Calculated properties

With MS1, we obtain for a neutral vacancy on the boron sublattice (VB) (site 2 of 2) in Ga2BP3 in P3m1, trigonal (48-atom host supercell, chemical potentials taken from the elemental phases) (remark: doubtful: it includes the strain energy of another functional's geometry) a defect formation enthalpy ΔH_f of 2.41 eV.
With DFT-PBEsol, we obtain for Ga6P3As2Sb in Pmm2, orthorhombic a calculated maximum gap around the Fermi energy of 0.565 eV and a calculated HOMO-LUMO energy gap ΔE_HL of 0.565 eV.